DFT results

Si3CSn2 (space group Imm2), +0.75% biaxial strain in the (100) plane
functional: DFT (r2SCAN)
electronic density of states near the Fermi level (within about 0.2 eV): 0.135 states/eV per atom
energy relative to the unstrained structure: 1.302 meV atom⁻¹
mean in-plane stress σ∥ (positive = tensile): 1.268 GPa

ZrPd2Au (space group I4/mmm), at 5 GPa
functional: DFT (r2SCAN)
electronic density of states near the Fermi level (within about 0.2 eV): 0.313 states/eV per atom
average vF: 6.154 10⁵ m/s

PtNiB2 (space group Pmn21), on the lattice of CoNiB2
functional: vdW-DF3-opt1
electronic density of states near the Fermi level (within about 0.2 eV): 0.339 states/eV per atom

W₃Ta (space group Immm), biaxial ε∥ = +1%, (001) plane
functional: DFT (r2SCAN)
electronic density of states near the Fermi level (within about 0.2 eV): 0.351 states/eV per atom
average vF: 7.833 10⁵ m/s
energy relative to the unstrained structure: 4.774 meV atom⁻¹
mean in-plane stress σ∥ (positive = tensile): 4.556 GPa

CuPdTa (space group P-6m2)
functional: DFT (PBEsol)
electronic density of states near the Fermi level (within about 0.2 eV): 0.678 states/eV per atom
average vF: 4.777 10⁵ m/s
isotropic shear modulus μ (Hill approximation): 73.75 GPa
aggregate Young's modulus Y (VRH): 198.5 GPa
C11: 345.9 GPa
C12: 196.3 GPa

CoNi5 (space group P4/mmm), +0.8% uniaxial strain along [110]
functional: mBEEF
electronic density of states near the Fermi level (within about 0.2 eV): 1.006 states/eV per atom
spin polarisation of the electronic states near the Fermi level: -74.14 %
largest local magnetic moment (spin contribution): 1.955 μ_B

InAg (space group Amm2)
functional: r2SCAN+SOC
remark: doubtful
electronic density of states near the Fermi level (within about 0.2 eV): 0.353 states/eV per atom

ordered CaHf₀.₅Ti₀.₅Sb₂ (space group P2/m)
functional: rVV10
electronic density of states near the Fermi level (within about 0.2 eV): 0.314 states/eV per atom